{"formula": "sudovikovite (PtSe2)", "case": "free-standing 2D crystal, 2-layer stack", "xc": "rVV10", "cleavage energy Ecl [J/m²]": 0.54}
{"formula": "(11-20)-oriented CrLiSSe surface", "sg": "R3m", "case": "film thickness 7.2 Å", "xc": "vdW-DF-cx", "surface energy [J/m²]": 1.09}
{"formula": "Mo2SSe3", "sg": "Cm", "xc": "PBE+D3(BJ)", "volume per atom [Å^3/atom]": 19.1}
{"formula": "HfWO4", "sg": "Cmmm", "case": "(010) surface, 3.5 Å film", "xc": "r2SCAN", "work function Φ [eV]": 4.79}
{"formula": "(11-20)-oriented AlAsGa2P2 surface", "sg": "P3m1", "case": "film thickness 7.8 Å", "xc": "rSCAN", "conduction band minimum below the vacuum level [eV]": 4.23}
{"formula": "Fe2Ni3", "sg": "R-3m", "case": "neutral Fe vacancy, 35-atom cell", "xc": "PBE", "mean outward relaxation of the nearest neighbours around the defect [Å]": -0.033, "maximum host-atom displacement [Å]": 0.047}
{"formula": "(11-20)-oriented MgS2Se2Zn3 surface", "sg": "P3m1", "case": "film thickness 9.8 Å", "xc": "MACE-MPA-0 (machine-learned potential)", "surface energy [J/m²]": 0.29}
{"formula": "B4CoFe2Ni", "sg": "Pm", "case": "manganese at the iron position (Mn_{Fe}) (site 1 of 2), 1-in-8 replacement", "xc": "PBE", "length of lattice vector a [Å]": 3.978, "length of lattice vector b [Å]": 2.982, "c [Å]": 5.340, "average nearest-neighbor distance at the 7-coordinate dopant site [Å]": 2.139, "change in average atomic volume [%]": 0.394}
{"formula": "Ca2GePd3", "sg": "R-3m", "case": "zirconium at the calcium position (Zr_{Ca}), doped with 25% zirconium", "xc": "PBE", "density of electronic states g(E) within roughly 0.4 eV on either side of the Fermi level [states/eV per atom]": 0.531}
{"formula": "(101)-oriented As2Fe2Rb surface", "sg": "I4/mmm", "case": "film thickness 3.6 Å", "xc": "PBEsol", "average nearest-neighbor distance ⟨dNN⟩ [Å]": 2.539, "slab thickness between the outermost nuclei [Å]": 2.676, "shortest interatomic distance [Å]": 2.308}
{"formula": "(010)-oriented GeN4Si2 surface", "sg": "P2_1/m", "case": "film thickness 6.0 Å", "xc": "PBE", "surface energy [J/m²]": 2.29}
{"formula": "ordered Sn0.125Ge0.25Si0.625", "sg": "Amm2", "xc": "r²SCAN+rVV10", "remark": "doubtful: it includes the strain energy of another functional's geometry", "mixing energy relative to Ge3Si5 and Sn3Si5 in the Amm2 structure [meV per atom]": 13.35}